formula & symmetry & case & functional & remark & result \\
\hline
amorphous HfO2 on amorphous InGaZn4O7 & - & In atom (bonded to 6 O at 2.12 to 2.25 Å; 4.1 Å from the defect's centre; 4.1 Å into the amorphous InGaZn4O7 from the interface) at a Zn vacancy with added H (charge -1; 1.4 Å into the amorphous InGaZn4O7 from the interface) in a stack & HSE06 ΔSCF & atoms' shifts narrowly missed their lab check; one small model of the interface; includes a wider rearrangement of the stack; the passivant doesn't stay bonded at the defect & core-level In 3d binding-energy shift (relative to the mean line inside the amorphous InGaZn4O7 without the defect) -0.54 eV \\
TiSi$_{2}$(001) (Strukturbericht C54, clean surface) & - & F atom (bonded to C, and to Ti of the surface; F-C 1.57 Å, F-surface Ti 2.10 Å; one of 2 alike) of intact adsorbed hexafluorobutadiene, coverage 0.64 per nm² & PBEsol ΔSCF on r2SCAN+rVV10 geometries & not checked against measurements; the thin slab distorts; the surface is metastable, as it has a lower form; at best metastable, as a reacted form is lower & core-level F 1s binding-energy shift (relative to F bonded to C in gaseous C4F6, a mean over 2 such atoms, after adding the adsorbate-free surface's work function) -4.80 eV \\
ZnO (P63mc) with Ti on 6.25% of the Zn sites (2.6×10²¹ cm⁻³) & - & periodic array of neutral dopants, at the undoped r2SCAN lattice, site symmetry m, no spin-orbit coupling & TASK on r2SCAN geometries & not checked against measurements; another form is close in energy, and other methods may prefer it; one dopant per cell can't show mixed charge states & number of free electrons per dopant 1 \\
diffusion of the pair of substitutional S and a vacancy on Ni sites along the Σ5 (210)[001] symmetric tilt grain boundary in CsCl-type NiAl & - & - & r2SCAN meta-GGA & not checked against measurements; a path might leave an antisite behind; may depend on the cell's width; a lower path may exist & migration barrier (along [001]) 1.34 eV; migration barrier in the easiest direction minus the bulk's -1.54 eV; migration barrier in the easiest direction minus the bulk's, plus the segregation energy -3.32 eV \\
amorphous ternary oxide containing indium and gallium in a mole ratio of 2 to 1 & - & In atom (bonded to 5 O at 2.05 to 2.34 Å), defect-free, quenched sample 4 & r2SCAN with semicore states & such values missed their lab check, which had only other elements; a learned potential made the glass & quadrupole coupling C_Q of ¹¹⁵In -363 MHz \\
Ga$_{2}$O$_{3}$ in the amorphous state & - & one Ar atom, at one cell's bottleneck, in a ring of 5 Ga and 5 O atoms, centred 1.12 Å from the nearest atom of the undisturbed glass, closest contact Ar to O 2.57 Å & r2SCAN+rVV10 & a learned potential made the glass; bonds of the glass change; a lower path may be missing & length of the hop over the barrier 3.7 Å; largest net move of an atom of the glass in the hop over the barrier 1.0 Å; barrier of that single hop from its shallower side (at coarser settings) 1.15 eV; barrier of that single hop from its deeper side (at coarser settings) 2.60 eV \\
ordered Hf$_{0.5}$Zr$_{0.5}$O$_{2}$ & Pc, monoclinic & Al atom occupying a Hf lattice site next to an Y atom occupying a Hf lattice site, polar orthorhombic phase, Hf and Zr in alternate (001) planes, charge -1, spin 1/2, about C1 symmetry, nucleus: O with 1 Al at 1.99 Å, 1 Hf at 2.06 Å, 1 Zr at 2.21 Å and 1 O at 2.29 Å, 2.29 Å from the atom with the most spin & DD-PBE0 on HSE06 geometries & this charge is never the stable one & isotropic ¹⁷O hyperfine coupling a -49.3 MHz; axial ¹⁷O hyperfine coupling b (A∥ = a + 2b) -42.8 MHz; quadrupole coupling eQVzz/h of ¹⁷O -3.25 MHz; net spin on the atom (in its Voronoi cell) 0.260 electrons \\
In-Ga-Zn oxide (amorphous, 4:2:3 metal atomic ratio) & - & O atom (neighbours Ga at 1.94 Å (which has 3 O), Zn at 2.03 Å (4 O), In at 2.19 Å (5 O), In at 2.25 Å (6 O); 3.37 Å from the defect) at an O vacancy holding one H (charge -1; as H on metal; the missing O was bonded to 1 In, 1 Ga and 2 Zn; nearest metals Zn at 1.6 Å, Ga at 1.7 Å, Zn at 2.0 Å, In at 2.6 Å and Zn at 3.2 Å) & r2SCAN meta-GGA & not checked against measurements; a learned potential made the glass; it may ionize in a larger cell; metals trap two of the electrons, and in HSE06 such forms are almost never as stable as charge +1; without the cell's charged background, about 0.2 eV higher per unit of positive charge; with the core hole its sign may differ & initial-state O 1s binding-energy shift (relative to its element's mean in the defect-free film) 0.53 eV; initial-state O 1s binding-energy shift (relative to the same atom without the defect) -0.41 eV \\
gas-phase reaction Rh(Me-amd)(C2H4)2 → Rh(Me-amd)(C2H4) + C2H4 & - & Me-amd: N,N'-dimethylacetamidinato & ωB97M-V//PBE0-D3(BJ) & not checked against measurements & Gibbs energy of reaction at 700 K and 1 bar 27 kJ/mol \\
O vacancy with added F near the amorphous Al$_{2}$O$_{3}$/amorphous SiO$_{2}$ interface & - & 0.5 Å into the amorphous SiO2 from interface 1 & HSE06 hybrid DFT & one site in one model; includes a wider rearrangement of the stack; not checked against measurements & passivation reaction energy (negative if exothermic) exchanging atoms with F2 molecules (Fermi level at mid-gap of amorphous Al2O3) -5.16 eV; passivation reaction energy (negative if exothermic) from HF, releasing 1/2 H2 (Fermi level at mid-gap of amorphous Al2O3) -2.26 eV \\
V_O filled by one H in amorphous In-Ga-O, In:Ga = 1:1 & - & mean over sites & HSE06 (relaxed in HSE06) + transition-state theory with r2SCAN prefactors & a learned potential made the glass; not checked against measurements; in r2SCAN it would probably ionise first at some sites & log10 of the lowest-barrier hop's rate per second (charge +1, H moves among the metals, at 100 °C) -7.0; log10 of the lowest-barrier hop's rate per second (charge +1, H moves among the metals, at 250 °C) -1.2 \\
vacancy-compensated Zn-doped ZrO$_{2}$ in the antipolar Pbca structure, 3.12% Zn on cation sites, 1.56% V_O on O sites & - & clamped to the polar phase's (001) plane at -2% biaxial strain, in its own lowest orientation, one quasi-random Zr31ZnO63 cell & DFT (PBEsol) & not checked against measurements & shortest edge of the pseudocubic cell 4.948 Å; middle edge of the pseudocubic cell 5.146 Å; longest edge of the pseudocubic cell 5.250 Å \\
gaseous RhClBr & - & name: bromochlororhodium & binary-encounter-Bethe (BEB) theory on Hartree-Fock orbitals with an ωB97M-V threshold & not checked against measurements & total electron-impact ionization cross section at 12 eV 0.348 Å² \\
O_As point defect close to the Al$_{2}$O$_{3}$/In$_{0.5}$Ga$_{0.5}$As(001) interface, As-terminated on the In$_{0.5}$Ga$_{0.5}$As side & - & 4.4 Å into the In0.5Ga0.5As from interface 1, the upper As-terminated (001) face of In0.5Ga0.5As against Al2O3, at a site bonded to 2 Ga + 2 In & TASK & one site in one model; a metastable level in HSE06; includes a wider rearrangement of the stack; the same calculation in HSE06 missed its lab check & transition level above valence band of In0.5Ga0.5As (0/-1) 0.26 eV \\
vanadium-doped 2H-WS$_{2}$ (P63/mmc) at a doping level of 5.7×10²⁰ atoms/cm³ (3.12% W-site substitution) & - & bulk layered crystal, periodic array of neutral dopants, at the undoped r2SCAN+rVV10 lattice, no spin-orbit coupling & r2SCAN on r2SCAN+rVV10 geometries & not checked against measurements & Fermi level below the valence band edge (undoped host with as many holes in jellium) 0.356 eV \\
vacancy-compensated Eu-doped ZrO$_{2}$ in the antipolar Pbca structure, 6.25% Eu on cation sites, 1.56% V_O on O sites & - & stress-free, one quasi-random Zr30Eu2O63 cell & r2SCAN+rVV10 & not checked against measurements & energy relative to the polar Pca21 phase -7.9 meV per formula unit \\
clean AlN(10$\bar{1}$0) & - & C atom (in C2H6N; bonded to 3 H and N; C-N 1.44 Å) of the adsorbed product of the step Hf(NMe2)4 → Hf(NMe2)3* + NMe2*, coverage 1.08 per nm² & PBEsol ΔSCF on r2SCAN+rVV10 geometries & not checked against measurements; the product may have lower forms & core-level C 1s binding-energy shift (relative to C bonded to 3 H and N in gaseous Hf(NMe2)4, a mean over 8 such atoms) -0.49 eV \\
short-circuited W(110)/Hf$_{0.5}$Zr$_{0.5}$O$_{2}$(001)/W(110) capacitor with a polar Pca2_1 film & - & 8 cation planes thick, ordered alloy, bcc W strained to fit the film, abrupt single-domain model, polarization counted from cubic fluorite, with 1/2 O added for each outermost cation at its top interface, at the bottom electrode & TASK on r2SCAN+rVV10 geometries & the same calculation in r2SCAN+rVV10 missed its lab check; includes any change in the interface's bonding & change in the electron barrier on polarization switching (pointing away from the electrode minus toward it) -0.57 eV \\
O interstitial near where Al$_{2}$O$_{3}$ meets the (0001) face of Al$_{0.25}$Ga$_{0.75}$N & - & 0.9 Å into the amorphous Al2O3 from interface 1, the Ga face, (0001), of Al0.25Ga0.75N against Al2O3, bonded to 3 Al at charge +1, bonded to 3 Al at charge -2 & HISS & one site in one model; the defect moves or rebonds away from this site; its depth differs with its charge; the same calculation in HSE06 missed its lab check & transition level above valence band of Al0.25Ga0.75N (+1/0) 1.15 eV \\
dissociation step MoP(PF$_{3}$)(ad) → MoP(ad) + PF$_{3}$(ad) on β-Mo$_{2}$N(001) with mixed Mo/N termination & - & - & rev-vdW-DF2 & this method puts whole depositions too far uphill & reaction energy (each species adsorbed separately) 0.35 eV \\
OH-terminated α-Al$_{2}$O$_{3}$(0001) with 15.3 bridging OH nm⁻² & - & band of the O-H stretch of weakly hydrogen-bonded OH bonded to two Al (the higher in wavenumber of 2 such; 2 modes per cell) at the reacting site after the step Ru(chd)(CO)3 → Ru(chd)(CO)2* + CO (chd = 1,3-cyclohexadiene), 1.4 nm² cell & r2SCAN+rVV10 & such values missed their lab check in r2SCAN+rVV10; the product may have lower forms & harmonic wavenumber (intensity-weighted mean) 3861 cm-1; harmonic wavenumber with D in place of H 2810 cm-1 \\
cluster of 5 Co atoms on α-cristobalite SiO$_{2}$(101) with 4.9 surface Cl per nm² & - & lowest form found, unreacted with the surface & r2SCAN+rVV10 & this method missed its lab check; rests on an intact structure that is metastable against reacting with the surface; the heaped form may be barely stable, or a saddle; the reference is hcp Co, though this method puts fcc lower & energy per atom relative to the bulk metal 2.59 eV \\
Zn-doped wurtzite BeO with Zn on 25% of cation sites & - & stress-free, one quasi-random Be36Zn12O48 cell, uniform polarization reversal through the layered hexagonal structure & r2SCAN meta-GGA & the same calculation in r2SCAN+rVV10 missed its lab check; real films switch at far lower fields & intrinsic coercive field from the path's steepest slope (forward) 41.2 MV/cm; intrinsic coercive field from the path's steepest slope (backward) 40.6 MV/cm \\
Pd solute atom at the [001] symmetric tilt Σ5 (210) grain boundary in face-centred cubic Rh & - & one solute atom per 0.81 nm² & DFT (PBEsol) & the same calculation in r2SCAN missed its lab check & segregation energy from a substitutional site in bulk Rh (negative if bound) (most stable site) -0.40 eV \\